DFT results

1. cubic boron arsenide, substitutional P impurity at the As site, electrically neutral: PBEsol P–B interatomic distance (4 closest B neighbours) 1.99 angstrom, P–B bond-stretching force constant (4 nearest B neighbours) 8.2 eV/Å²